Computed values

Measurements on Ag (Fm-3m) find a mean surface energy of 1.14 J/m². When silver(100) surface in C2/m (7.3 Å film) is calculated with GGA-PBE, the surface energy γ is 0.89 J/m². We ran PET-OMat-S (machine-learned potential) on the (110) surface of VCoSi in F-43m (7.6 Å film) and found that its surface energy γ is 2.52 J/m².